Calculations on the (10-1) surface of Sr2VO(AsO4)2 (Cc) (ending in O over O and O and, on the other side, ending in 2 O over 2 O and Sr2VOAs2) with r²SCAN+U yield a mean surface energy of 0.62 J/m², an empty surface states below conduction bottom of 0.66 eV and a mean tensile surface stress averaged over directions of 1.3 N/m.
With r²SCAN, we obtain for the (210) surface of Pd2Al (#62) (PdAl-terminated, with Pd beneath) a tensile surface stress averaged over directions of 1.7 N/m.
Calculations on a Zr-on-In substitution in WZ indium monophosphide with DD-RSH-CAM (remark: further charges may be stable) yield a transition level above valence band (+1/0) of 1.44 eV and a transition level below conduction band (+1/0) of 0.10 eV.
With r²SCAN, we obtain for a substitutionally disordered alloy of TiZn2.25Ir0.75 (#221) a mean nearest neighbour distances (Ti–Ir) of 2.68 Å, a mean nearest neighbour distances (Ti–Zn) of 2.76 Å, a mean nearest neighbour distances (Ir–Ir) of 2.82 Å, a mean nearest neighbour distances (Ir–Zn) of 2.72 Å and a mean nearest neighbour distances (Zn–Zn) of 2.74 Å.
With r²SCAN+U, we obtain for the (100) surface of NaMnZr2F11 (C2/m) (ending in half a plane of F over F) a tensile surface stress averaged over directions of 0.3 N/m.
With r²SCAN, we obtain for the (011) surface of Ti3Pt5 (#72) (terminated by a half layer of Pt, with a half layer of Pt and Pt beneath) a tensile surface stress averaged over directions of 2.8 N/m.
Calculations on a F-site vacancy in Na4AgF5 (#71) (site 4j at 0.5 0 0.11) with DD-RSH-CAM (remark: further charges may be stable) yield a transition level above valence band (+1/0) of 5.09 eV, a transition level below conduction band (+1/0) of 2.60 eV, a transition level above valence band (0/-1) of 5.74 eV and a transition level below conduction band (0/-1) of 1.95 eV.
Calculations on the (01-12) surface of magnesium carbodiimide (#166) (N-terminated, with MgC beneath) with r²SCAN yield a tensile surface stress averaged over directions of 0.0 N/m.
Calculations on an As-on-Si substitution in HP3-silicon(IV) sulfide with HSE06 yield a transition level above valence band (+1/0) of 2.03 eV, a transition level below conduction band (+1/0) of 2.17 eV, a transition level above valence band (0/-1) of 2.24 eV and a transition level below conduction band (0/-1) of 1.96 eV.
Calculations on the (110) surface of AgGaGeO4 (#82) (O-terminated, with Ge beneath, from the bulk band edges) with r²SCAN yield an ionization energy of 7.41 eV.
With r²SCAN, we obtain for the (013) surface of NdGeSi (Imma) (ending in Si over Ge) a tensile surface stress averaged over directions of 0.7 N/m.
Calculations on a substitutionally disordered alloy of Sc0.75Zr0.25Ge2 (#63) with r²SCAN yield a volume of 18.3 Å³ per atom.
With HSE06, we obtain for the (311) surface of yttrium platinum antimonide (#216) (Pt-terminated, with Sb beneath, from the bulk band edges) an electron affinity of 3.67 eV.
Calculations on an electron trapped by its own lattice distortion in moganite (silicon(IV) oxide) with r²SCAN yield a trapping energy of 0.16 eV, a level below conduction band of 3.50 eV and a distortion energy of 3.34 eV.
Calculations on a neutral Sb-site vacancy in B6Sb (#166) (Sb-rich) with r²SCAN yield a unrelaxed formation energy of 5.22 eV and a change of net moment of 1 μB.
Calculations on Fe on Zn's site in HgZnS2 (Cm) (site 2a at 0.49 0 0.48) with r²SCAN with HSE06 band edges (remark: further charges may be stable) yield a unpaired electrons (charge +1) of 5 and a unpaired electrons (charge 0) of 4.
With HSE06, we obtain for the (100) surface of MnW2Se2S4 (#7) (S-terminated, with W, S and Se beneath, from the bulk band edges) an ionization energy of 4.94 eV.
Calculations on a W-site vacancy in Sn5W8O22 (#176) (site 12i at 0.06 0.22 0.56, in the growth that favours it most) with r²SCAN with HSE06 band edges (remark: further charges may be stable) yield a formation energy with Fermi level at valence band top (charge -2) of 7.77 eV, a formation energy with Fermi level at valence band top (charge -3) of 9.50 eV and a formation energy with Fermi level at valence band top (charge -4) of 11.42 eV.
Calculations on Ru hopping between interstitial positions in zinc monoxide (#186) (wurtzite, 2+ charge state) with HSE06 (remark: At the highest saddle the closed shell isn't the lowest electronic state; If the spin changes on the way, to 4 unpaired electrons, the barrier in r2SCAN in the smaller cell could be as low as 1.13 eV; If the spin changes on the way, to 2 unpaired electrons, the barrier in r2SCAN could be as low as 1.01 eV; If the spin changes on the way, to 2 unpaired electrons, the barrier in HSE06 could be as low as 1.35 eV) yield a migration barrier (within the (0 0 1) plane) of 1.98 eV.
Calculations on the (111) surface of clathrate-I Ba4Au3Si20 (Si-terminated, with 3 Si beneath) with r²SCAN yield a work function of 4.35 eV.
With r²SCAN, we obtain for the (10-1) surface of Cu2WO5 (C2/m) (ending in O over O) a surface energy of 0.29 J/m².
With r²SCAN with HSE06 band edges, we obtain for an In-on-Cd substitution in BeCdGe2P4 (#82) (in the growth that favours it most) (remark: further charges may be stable) a formation energy with Fermi level at valence band top (charge +1) of -0.82 eV.
With r²SCAN+rVV10, we obtain for the (001) surface of LaY3Se6 (#11) (Se-terminated, with YSe beneath) a calculated gap at face of 1.05 eV.
With r²SCAN with HSE06 band edges, we obtain for K2Ca6Si4O15 (#13) (remark: only lower bounds) a p type limit above valence band of 1.66 eV and a n type limit below conduction band of 2.05 eV.